According to HSE06 hybrid DFT, a film, in (100) orientation, of Ca-Zn-Al compound CaZnAl (around 9 Å in thickness, indices relative to the ordered structure's axes, outermost Al exchanged for Ga) has an E_vac − EF of 3.71 eV. According to optB86b-vdW, the (110) surface of LaYRuCu (F-43m) (12.2 Å film) has an E_vac − EF of 3.17 eV. At the DFT (PBEsol) level, the (100) surface of ZrPd2Al5 (I4/mmm) (6.1 Å film) shows an E_vac − EF of 4.54 eV. At the r2SCAN+SOC level, a (1 1 0)-oriented surface of La-Ta-Ru compound LaTa₂Ru₃ (P4/mmm) (slab thickness = 4.4 Å) shows an E_vac − EF of 3.76 eV. At the r2SCAN meta-GGA level, a (1 0 0)-oriented surface of magnesium lanthanum iridium germanide MgLaIrGe₂ (I-4m2) (slab thickness = 8.3 Å) shows an E_vac − EF of 3.35 eV. At the DFT (PBEsol) level, a (1 0 0)-oriented surface of scandium palladium germanide Sc₂Pd₂Ge (C2/c) (slab thickness = 8.5 Å) shows an E_vac − EF of 3.27 eV. According to r2SCAN meta-GGA, the (11-20) Al₂B₂P₃Sb surface (R3m) (slab thickness = 5.5 Å) has an E_vac − EF of 5.22 eV. According to r2SCAN+SOC, a (1 0 1)-oriented surface of zirconium niobium nitride ZrNb₂N (P4/nmm) (slab thickness = 9.4 Å) has an E_vac − EF of 3.75 eV. According to HSE06 hybrid DFT, a (11-20) film of LiYbPb (about 10 Å thick, with Au for the outermost Li) (remark: doubtful: this k-mesh is coarse for a metal) has an E_vac − EF of 3.95 eV. According to r2SCAN meta-GGA, a (0 1 0)-oriented surface of niobium copper silicide Nb₂CuSi₂ (Immm) (slab thickness = 12.9 Å) has an E_vac − EF of 4.48 eV. According to N12, the (1 0 0) Sc₂SbBi surface (Pbcm) (slab thickness = 8.3 Å) has an E_vac − EF of 4.00 eV. At the DFT (PBEsol) level, a (1 0 0)-oriented surface of Zr-Al compound Zr₃Al₂ (P4₂/mnm) (slab thickness = 11.4 Å) shows an E_vac − EF of 3.66 eV. According to DFT (PBEsol), a (10-10)-oriented surface of iron cobalt germanide Fe₂Co₃Ge (P-3m1) (slab thickness = 3.4 Å) has an E_vac − EF of 4.15 eV. According to HSE06 hybrid DFT, the (100) surface of SrMgPtGa2 (Imm2) (8.7 Å film) has an E_vac − EF of 3.59 eV. According to optPBE-vdW, the (11-20) Sc₂NS surface (P6₃/mmc) (slab thickness = 6.6 Å) has an E_vac − EF of 3.26 eV. At the HSE06 hybrid DFT level, a (10-10)-oriented surface of lanthanum bismuth selenide La₃Bi₂Se (P-3m1) (slab thickness = 3.9 Å) (remark: doubtful) shows an E_vac − EF of 2.84 eV.